## a free-standing (111) film of 2 cation layers cut from polar orthorhombic (Pca21) HfO2, polar axis c, 1×2 cell, with 1 × (O²⁻ added on the positive face and O²⁻ taken off on the negative face) per 90 Å² cell, faces named by its polarization as cut
r2SCAN+rVV10 results
remark: not checked against measurements; the film left that phase as it relaxed, and what it became depends on the search; the k-mesh can miss a band edge
electron affinity (EA) on the face with positive polarisation charge: 2.47 eV
EA of the negatively polarized surface: 2.44 eV

## a free-standing (211) film of 5 cation layers cut from antipolar orthorhombic (Pbca) Hf0.5Zr0.5O2, indexed on a 10.0 × 5.2 × 5.1 Å cell, Hf and Zr in alternate planes, at +3% biaxial strain, bare
one-shot HSE06 on r2SCAN+rVV10 orbitals and geometries results
remark: not checked against measurements; it may have no barrier to the lower form; only metastable; the k-mesh can miss a band edge
bulk-based electron affinity of the surface with the higher vacuum level: 2.15 eV
electron affinity (EA) based on the bulk conduction band edge, on the side where the vacuum level is lower: 2.07 eV

## freestanding ZrO2 membrane with (111) faces and 5 cation layers, derived from the centrosymmetric Pbcn polymorph, Miller indices referred to a 5.0 × 5.6 × 5.2 Å cell, NH substituted for O, 2 per 48 Å² surface cell on each side
one-shot HSE06 on r2SCAN+rVV10 orbitals and geometries results
remark: not checked against measurements; the Pbcn crystal isn't quite a minimum; it may have no barrier to the lower form; sensitive to the arrangement of H; only metastable; the k-mesh can miss a band edge
EA (bulk band edge, mean of both faces): 1.35 eV